Calculated properties

GaIn<sub>3</sub>Sb<sub>4</sub> (P-43m, #215); PET-OMAD-S (machine-learned potential); Voigt–Reuss–Hill shear modulus 21.33 GPa; aggregate Young's modulus Y (VRH) 54.79 GPa; second-order elastic constant C<sub>11</sub> 60.98 GPa; second-order elastic constant C<sub>12</sub> 32.98 GPa; second-order elastic constant C<sub>44</sub> 28.30 GPa; isotropic Poisson ratio (VRH) 0.284
Nb<sub>2</sub>HfZrN<sub>4</sub> (P-6m2, #187); PET-OMAD-S (machine-learned potential); Voigt–Reuss–Hill shear modulus 138.0 GPa; aggregate Young's modulus Y (VRH) 352.3 GPa; second-order elastic constant C<sub>11</sub> 456.6 GPa; second-order elastic constant C<sub>12</sub> 165.7 GPa; second-order elastic constant C<sub>13</sub> 165.4 GPa; second-order elastic constant C<sub>33</sub> 455.7 GPa